Simulation summary

Calculations on a Sc substitutional on La (Sc_La) in hexagonal lanthana (P-3m1, #164) (charge +1, spin 1/2, about Cs symmetry, nucleus: La with 7 O at 2.30 to 2.74 Å, 2.74 Å from the atom with the most spin) with r2SCAN on HSE06 geometries (remark: the isotropic part lacks core polarization) yield an isotropic ¹³⁹La hyperfine coupling a of -11.0 MHz and an axial ¹³⁹La hyperfine coupling b (A∥ = a + 2b) of 20.2 MHz.
Calculations on a pair made of a La substitutional on Al and a Ga substitutional on Al (La_Al–Ga_Al) in corundum (aluminum oxide) (charge +1, spin 1/2, about C1 symmetry, nucleus: La with 10 O at 2.14 to 3.04 Å, part of the defect, 4.16 Å from the atom with the most spin) with r2SCAN on HSE06 geometries (remark: the isotropic part lacks core polarization) yield an isotropic ¹³⁹La hyperfine coupling a of 33.9 MHz and an axial ¹³⁹La hyperfine coupling b (A∥ = a + 2b) of 52.6 MHz.